crystal; symmetry; case; theory; remark; lowest Γ-point phonon frequency excluding acoustic modes (imaginary reported as negative) [1/cm]
Au3Ag2Cu2Sn2; P3m1; -; MACE-MPA-0 (machine-learned potential); -; 22.54
Cu4Sn2SiGeO12; R3; -; MACE-MPA-0 (machine-learned potential); -; 85.83
LaAgO2; R-3m; -2% uniaxial strain along [0001]; LDA; -; 86.91
YScAlN3; P3m1; +1.5% biaxial strain in the (0001) plane, other dimensions held; MACE-MPA-0 (machine-learned potential); -; 123.5
wurtzite AlP; P63mc; +2% biaxial strain in the (0001) plane; r2SCAN; -; 116.3
NaVOH3; P-1; -; PET-OMat-S (machine-learned potential); not the ground state; -153.2
Pt4NiGe5; P3m1; -; SevenNet-l3i5 (machine-learned potential); -; 10.62
MnNiZn2Te4; Pmm2; -; PET-OMat-S (machine-learned potential); -; 37.09
In2AlGaO6; Imm2; -; MACE-MPA-0 (machine-learned potential); -; 48.06
Na2MgSn; P63/mmc; +2% uniaxial strain along [0001], other dimensions held; MACE-MPA-0+D3(BJ) (machine-learned potential); -; 51.34
W2Mo; P-3m1; -; PET-MAD-S 1.6 (machine-learned potential); -; 159.3
Mn3SeTe2; P-3m1; -; MACE-MPA-0 (machine-learned potential); -; 60.06
AlB2-type MgB2; -; -; PET-OMAD-S (machine-learned potential); -; 325.2
PbSrSn2O6; P4/mmm; -; LDA; -; -93.55
GeSSe; P3m1; -; PET-MAD-S 1.6+D3(BJ) (machine-learned potential); -; 138.1
Ni6In2BiSb; Pmm2; -; PET-OMat-S (machine-learned potential); -; 54.80